Calculations on ZrO2:Ga (Pca2₁, 6.25% cation-site substitution, 1.56% of O sites vacant for charge balance) ((001) thin film under 0% epitaxial strain, equal biaxial, one Zr30Ga2O63 SQS supercell, single-domain, Cartesian 1 along the longest lattice vector of the polar cell, 3 along +P with fluorite as the zero of polarization) with r2SCAN+rVV10 (remark: not checked against measurements) yield a stiffness tensor element c44 of 71 GPa, a stiffness tensor element c55 of 60 GPa and a stiffness tensor element c66 of 98 GPa.

Calculations on an O atom (of a hydroxyl; neighbours Ga at 1.97 Å (which has 5 O), Ga at 2.14 Å (5 O), Ga at 2.16 Å (4 O); H at 1.001 Å; 1.0 Å from the defect) at interstitial H (charge -1; as a hydroxyl; nearest metals Ga at 2.6 Å, Ga at 2.6 Å, Ga at 2.8 Å, Ga at 2.8 Å and Ga at 2.9 Å) in amorphous-phase Ga2O3 with r²SCAN (remark: such values missed their lab check; a learned potential made the glass; metals trap two of the electrons, and in HSE06 such forms are almost never as stable as charge +1; the sign means little, as η is near 1) yield a nuclear quadrupole coupling constant C_Q of ¹⁷O of 3.79 MHz and an asymmetry parameter η of the electric field gradient tensor of 0.99.

Calculations on the Si_Al defect in w-aluminum nitride (charge -1, atom: Si with 3 N at 1.80 to 1.82 Å and 2 Al at 2.45 Å, part of the defect) with r2SCAN ΔSCF (remark: such values missed their lab check; the frozen core may make Si's shifts 10 to 20% too large) yield a Si 2p core-level shift with respect to Si_Al in the +1 charge state of -2.75 eV, an initial-state contribution to the Si 2p core-level shift relative to substitutional Si on the Al site in charge state +1 of -2.31 eV and a final-state relaxation contribution to the Si 2p BE shift (reference: Si on the Al sublattice at charge +1) of -0.44 eV.

With HISS, we obtain for interstitial-type H defect near the boundary of non-crystalline HfO2 on non-crystalline InGaZnO4 (1.9 Å into the amorphous InGaZnO4 from interface 1, bonded to 1 O at charge +1, bonded to 1 O at charge -1, Fermi level at the VBM of amorphous InGaZnO4, against H2 molecules) (remark: one site in one model; its depth differs with its charge; not checked against measurements) a formation energy (q = +1) of -3.97 eV.

With RPBE, we obtain for a single Mo adatom on a coherently strained Ag bilayer on a substrate of W(110) (remark: not checked against measurements; the added element's arrangement is assumed) an E_d (hopping, easiest direction) of 0.226 eV and an E_exch, barrier for swapping with a top-layer atom of 0.446 eV.

Calculations on the Cl_Si defect in c-silicon with HSE06 yield a (+/0) CTL above the VBM of 0.80 eV and a (+/0) CTL below the CBM of 0.34 eV.

Calculations on one He atom in hydrogenated amorphous silicon nitride (a-SiN:H, 20 at.% H, Si44N62H26 supercell) (at the migration bottleneck of one model cell, inside a ring containing 6 Si and 6 N, centre 1.3 Å from the nearest atom of the guest-free glass, minimum guest–host distance 1.67 Å (He–H)) with PBE0-D3(BJ) on r2SCAN+rVV10 geometries (remark: not checked against measurements; the glass is a bond-switching model) yield an activation energy for permeation, from the gas phase to the top of the easiest path through the glass of 1.08 eV and a bottleneck energy of the easiest diffusion path through the glass, relative to the most stable site of 1.13 eV.

With ωB97M-V//ωB97X-D3(BJ), we obtain for the gas-phase dissociative ionization e⁻ + Si(OMe)2(OtBu) → Si(OMe)2⁺ + OtBu + 2 e⁻ (remark: not checked against measurements) a thermochemical onset at 0 K of 11.31 eV.

With RPBE//rev-vdW-DF2, we obtain for O adatom layer on the Si-terminated (112) face of tetragonal-phase WSi2 (lateral cell area: 1.24 nm²) (remark: not checked against measurements; the surface itself rearranges; may be far too high, as forms that rebuild the surface were set aside) an average formation energy per adsorbate at a coverage of 12.1 nm⁻², relative to gas-phase O2 of -3.24 eV, an average formation energy per adsorbate at a coverage of 12.9 nm⁻², relative to gas-phase O2 of -3.22 eV, an average formation energy per adsorbate at a coverage of 14.5 nm⁻², relative to gas-phase O2 of -3.17 eV and an average formation energy per adsorbate at a coverage of 16.1 nm⁻², relative to gas-phase O2 of -3.11 eV.

Calculations on AlF on Mo(321) with rev-vdW-DF2 (remark: this method missed its lab check) yield a binding energy to the surface (negative if bound) of -3.05 eV and a formation energy referenced to solid Al and gas-phase HF and H2 of -3.00 eV.

Calculations on tetragonal MgGa [I4_1/a, #88] (DFT-r2SCAN optimised crystal structure) with PBEsol + Boltzmann transport with a constant mean free path (remark: the same calculation in r2SCAN missed its lab check) yield an apparent carrier concentration from the magnitude of the mean Hall coefficient at 295 K of 4.10 ×10²² cm⁻³ and a μ_H/λ at 295 K (mean free path λ in nm) of 0.987 cm2/V·s.

Calculations on the Zr_Al defect in alpha-alumina (defect charge of +1) with HSE06 yield an on-site IFC of Zr (softest axis) of 25.3 eV/Å², a middle eigenvalue of the on-site force-constant matrix of Zr of 35.7 eV/Å² and an on-site force constant of Zr along the stiffest direction of 35.7 eV/Å².